Calculated properties

Task: estimate the HSE result for the Ir_Hf defect in baddeleyite-type HfO2 (charge +2, spin 3/2, about C1 symmetry, nucleus: O with 1 Ir at 1.88 Å and 2 Hf at 2.29 to 2.33 Å, 1.88 Å from the atom with the most spin) (remark: the ground state is unsure).
Answer: ¹⁷O hyperfine coupling (A_xx + A_yy + A_zz)/3 -10.3 MHz, axial component of the ¹⁷O hyperfine tensor, (A∥ − A_iso)/2 -10.8 MHz, C_Q(¹⁷O) -5.09 MHz, EFG asymmetry parameter η 0.41, local spin population from Voronoi analysis 0.360 electrons and s-projected spin magnetization within the atom's PAW sphere 0.006 electrons

Task: estimate the r2SCAN on HSE06 geometries result for F_O-Nb_Zr in monoclinic ZrO2 (charge +1, spin 1/2, on the O site with 3 Zr at a mean 2.09 Å, about C1 symmetry, nucleus: O with 1 Nb at 2.08 Å and 3 Zr at 2.19 to 2.29 Å, 2.08 Å from the atom with the most spin) (remark: in a test radical the isotropic part was over 25% off the all-electron value).
Answer: ¹⁷O hyperfine coupling (A_xx + A_yy + A_zz)/3 -1.78 MHz and axial component of the ¹⁷O hyperfine tensor, (A∥ − A_iso)/2 -3.94 MHz

Q: What does r2SCAN on HSE06 geometries give for the Co_Hf defect in ordered Hf0.5Zr0.5O2 [Pc, monoclinic] (polar orthorhombic phase, Hf and Zr in alternate (001) planes, charge 0, spin 5/2, about C1 symmetry, nucleus: O with 1 Co at 2.05 Å, 2 Zr at 2.13 to 2.25 Å and 1 Hf at 2.26 Å, 2.05 Å from the atom with the most spin) (remark: a lower, rearranged state exists; in a test radical the isotropic part was over 25% off the all-electron value)?
A: The ¹⁷O hyperfine coupling (A_xx + A_yy + A_zz)/3 is -12.6 MHz and the axial component of the ¹⁷O hyperfine tensor, (A∥ − A_iso)/2 is -4.55 MHz.

Task: estimate the DD-PBE0 on HSE06 geometries result for the Ir_Al defect in alpha-Al2O3 (charge +2, spin 1, about C1 symmetry, nucleus: O with 3 Al at 1.88 to 2.04 Å and 1 Ir at 1.93 Å, 1.93 Å from the atom with the most spin).
Answer: ¹⁷O hyperfine coupling (A_xx + A_yy + A_zz)/3 -6.75 MHz, axial component of the ¹⁷O hyperfine tensor, (A∥ − A_iso)/2 -10.9 MHz, C_Q(¹⁷O) -5.18 MHz and local spin population from Voronoi analysis 0.118 electrons

Q: What does PBEsol on HSE06 geometries give for Ca_Y-N_O in C-type Y2O3 (charge -1, spin 1/2, on the Y site with 6 O at a mean 2.28 Å, about C1 symmetry, nucleus: O with 3 Y at 2.21 to 2.27 Å and 1 Ca at 2.38 Å, 3.05 Å from the atom with the most spin)?
A: The ¹⁷O hyperfine coupling (A_xx + A_yy + A_zz)/3 is -3.14 MHz, the axial component of the ¹⁷O hyperfine tensor, (A∥ − A_iso)/2 is -4.00 MHz, the C_Q(¹⁷O) is -1.24 MHz and the local spin population from Voronoi analysis is 0.025 electrons.

Task: estimate the r2SCAN on HSE06 geometries result for Al on La's site next to Ge on La's site in hexagonal La2O3 [P-3m1] (charge 0, spin 1/2, about C1 symmetry, nucleus: O with 1 Ge at 1.83 Å, 1 Al at 1.86 Å and 2 La at 2.63 to 2.64 Å, 1.83 Å from the atom with the most spin) (remark: this charge is never the stable one; in a test radical the isotropic part was over 25% off the all-electron value).
Answer: ¹⁷O hyperfine coupling (A_xx + A_yy + A_zz)/3 -62.5 MHz and axial component of the ¹⁷O hyperfine tensor, (A∥ − A_iso)/2 -13.0 MHz

Q: What does HSE give for C_O-Si_Ga in monoclinic Ga2O3 (charge 0, spin 1/2, on the Ga site with 4 O at a mean 1.84 Å and the O site with 3 Ga at a mean 1.87 Å, about C1 symmetry, nucleus: O with 1 Si at 1.68 Å and 2 Ga at 2.05 to 2.15 Å, 2.81 Å from the atom with the most spin)?
A: The ¹⁷O hyperfine coupling (A_xx + A_yy + A_zz)/3 is -7.71 MHz, the axial component of the ¹⁷O hyperfine tensor, (A∥ − A_iso)/2 is -2.51 MHz, the C_Q(¹⁷O) is -3.21 MHz, the EFG asymmetry parameter η is 0.43, the local spin population from Voronoi analysis is 0.014 electrons and the s-projected spin magnetization within the atom's PAW sphere is 0.001 electrons.

Task: estimate the DD-PBE0 on HSE06 geometries result for P on Si's site in ZrSiO4 [I41/amd] (charge -2, spin 1/2, about C1 symmetry, nucleus: O with 1 P at 1.66 Å and 2 Zr at 2.10 to 2.22 Å, 1.66 Å from the atom with the most spin) (remark: this charge is never the stable one).
Answer: ¹⁷O hyperfine coupling (A_xx + A_yy + A_zz)/3 -56.6 MHz, axial component of the ¹⁷O hyperfine tensor, (A∥ − A_iso)/2 -15.3 MHz, C_Q(¹⁷O) -3.14 MHz and local spin population from Voronoi analysis 0.102 electrons

Q: What does PBEsol on HSE06 geometries give for La_Hf-P_Si in hafnon (HfSiO4) (charge -1, spin 1/2, about C1 symmetry, nucleus: O with 1 Si at 1.63 Å and 2 Hf at 2.11 to 2.26 Å, 3.21 Å from the atom with the most spin) (remark: this charge is never the stable one)?
A: The ¹⁷O hyperfine coupling (A_xx + A_yy + A_zz)/3 is -14.0 MHz, the axial component of the ¹⁷O hyperfine tensor, (A∥ − A_iso)/2 is -1.92 MHz, the C_Q(¹⁷O) is -2.49 MHz and the local spin population from Voronoi analysis is 0.025 electrons.

Task: estimate the r2SCAN on HSE06 geometries result for the Zn_Ge defect in tetragonal GeO2 (charge +1, spin 3/2, about C2h symmetry, nucleus: O with 2 Ge at 1.93 to 1.95 Å and 1 Zn at 2.06 Å, with the most spin, mean of 2 alike) (remark: in a test radical the isotropic part was over 25% off the all-electron value).
Answer: ¹⁷O hyperfine coupling (A_xx + A_yy + A_zz)/3 -23.3 MHz and axial component of the ¹⁷O hyperfine tensor, (A∥ − A_iso)/2 -26.5 MHz

Q: What does HSE give for Re on Ti's site in rutile TiO2 [P42/mnm] (charge 0, spin 3/2, about D2h symmetry, nucleus: O with 2 Ti at 1.95 Å and 1 Re at 2.00 Å, 2.0 Å from the atom with the most spin, mean of 2 alike)?
A: The ¹⁷O hyperfine coupling (A_xx + A_yy + A_zz)/3 is 2.55 MHz, the axial component of the ¹⁷O hyperfine tensor, (A∥ − A_iso)/2 is 1.32 MHz, the C_Q(¹⁷O) is -2.85 MHz, the EFG asymmetry parameter η is 0.66, the local spin population from Voronoi analysis is 0.073 electrons and the s-projected spin magnetization within the atom's PAW sphere is -0.001 electrons.

Q: What does HSE give for Sc_Mg-Vac_Mg in B1 MgO (charge +1, spin 1, about C2v symmetry, nucleus: O with 6 Mg at 2.08 to 2.14 Å, 2.94 Å from the atom with the most spin, mean of 4 alike) (remark: HSE06, which gave the structure, may spread the hole too far)?
A: The ¹⁷O hyperfine coupling (A_xx + A_yy + A_zz)/3 is -1.04 MHz, the axial component of the ¹⁷O hyperfine tensor, (A∥ − A_iso)/2 is -2.54 MHz, the C_Q(¹⁷O) is -0.70 MHz, the EFG asymmetry parameter η is 0.54, the local spin population from Voronoi analysis is 0.028 electrons and the s-projected spin magnetization within the atom's PAW sphere is 0.001 electrons.